Calculated properties

crystal, case, functional, remark, As 3d5/2 core-level shift with respect to the substrate line [eV]
bare GaAs(110), "surface As atom (bonded to 3 Ga, and to Al of the adsorbate; 0.1 Å below the adsorbate-free surface's top heavy atom; one of 2 alike) beside the adsorbed product of the step AlMe3 → AlMe2* + Me*, coverage 0.74 per nm²", HSE06 ΔSCF on r2SCAN+rVV10 geometries, "its lab check passed, but had no case like this; the product may have lower forms", -0.07
bare (110) face of In0.5Ga0.5As, "As atom (bonded to 3 H, and to Ga of the surface) of intact adsorbed AsH3, adsorbed at an areal density of 0.69/nm²", PBEsol ΔSCF on r2SCAN+rVV10 geometries, "its lab check passed, but had no case like this; the alloy is an ordered stand-in", 2.26